Simulation summary

| compound | space group | system | theory | remark | result | lab value |
|---|---|---|---|---|---|---|
| GeSiCSn | P3m1 | +0.8% biaxial strain in the (0001) plane | GGA-PBE | - | strain energy 1.638 meV atom⁻¹; mean in-plane stress σ_∥ (positive = tensile) 1.694 GPa | - |
| rhombohedral AgCo7O8 | R-3m | - | CHGNet 0.3.0 (machine-learned potential) | doubtful: it relaxed to a cell whose proportions differ from the given one's by over 8% | atomic volume 10.1 Å^3/atom | - |
| tetragonal WTeMo2O12 | P4 | ε_biax = -0.75% in the (100) plane | r²SCAN | - | strain energy 1.486 meV atom⁻¹; mean in-plane stress σ_∥ (positive = tensile) -2.440 GPa | - |
| MnFe2PtNi12 | R-3m | - | PET-OMat-S (machine-learned potential) | - | G_H 90.98 GPa; Young's modulus (Voigt–Reuss–Hill average) 234.1 GPa; second-order elastic constant C11 332.8 GPa; second-order elastic constant C12 122.2 GPa; second-order elastic constant C13 96.79 GPa; second-order elastic constant C33 347.6 GPa | - |
| 1T-HfS2 | P-3m1 | +2% uniaxial strain along [1-100], other dimensions held | GLLB-SC | - | directionally averaged hole effective mass (harmonic mean) 0.773 mₑ | - |
| hexagonal trisodium antimonide | P63/mmc | - | HSE06 | - | calculated band gap 1.06 eV | band gap = 1.1 eV (α) |
| monoclinic CuAsBr4 | C2/m | at 1.5 gigapascals | PBE+D3(BJ) | - | lowest zone-center optical phonon frequency (negative if imaginary) -38.25 cm^-1 | - |
| rhombohedral YAl4N5 | R-3m | - | PET-MAD-S 1.6 (machine-learned potential) | - | G_H 153.6 GPa; Young's modulus (Voigt–Reuss–Hill average) 374.6 GPa; second-order elastic constant C11 445.9 GPa; second-order elastic constant C12 139.0 GPa; second-order elastic constant C13 67.71 GPa; second-order elastic constant C33 560.3 GPa | - |
| trigonal InAl2Sb3 | P3m1 | at 4.5 gigapascals | GGA-PBEsol | - | calculated minimum vertical band gap 0.980 eV | - |
| orthorhombic PdSeS | Pca21 | - | rVV10 | - | formation enthalpy -0.30 eV/atom | - |
| CsTlBr2 | P-3m1 | - | GGA-PBEsol | without LO-TO splitting | maximum zone-center phonon frequency (no LO-TO splitting) 94 cm^-1 | - |
| hexagonal tin monocarbide (SnC) | P63mc | -2.4% [1-100] uniaxial strain | GGA-PBEsol | - | calculated minimum vertical band gap 0.814 eV | - |
| monoclinic In2GaAl2P5 | Cm | ε_biax = -2% in the (001) plane | GGA-PBE | - | calculated minimum vertical band gap 1.553 eV | - |
| trigonal ordered Sn0.125Ge0.625Si0.25 | P3m1 | -0.5% [0001] uniaxial strain | r2SCAN+D3(BJ) | - | atomic volume 23.2 Å^3/atom | - |
| SnO2 | C2/c | - | GGA-PBE | - | effective mass of electrons 0.28 mₑ | SnO2 (P42/mnm): electron mass = 0.3 m_e (density-of-states) |
| BaSrHf2O6 | P4/mmm | +0.8% biaxial strain in the (110) plane | GGA-PBEsol | - | atomic volume 14.1 Å^3/atom | - |